DFT results

[PBEsol+D3(BJ)] Cs2AlBr5 (P4/mmm, #123): ΔEf = -1.8 eV atom⁻¹
[MS-PBEl] CrCu3 (Fm-3m, #225) (remark: not the ground state): net magnetization = 1.0 μB/atom